[RPBE//rev-vdW-DF2] formation of NO* and N* from N2O* on the Ir(111) slab with Cp preadsorbed at a surface density of 1.9 nm⁻², 1.61 nm² cell (remark: not checked against measurements; the layer rearranges into a lower form than its reference; the layer has a lower arrangement that the search missed): ΔEr (each adsorbed species calculated separately) = -0.92 eV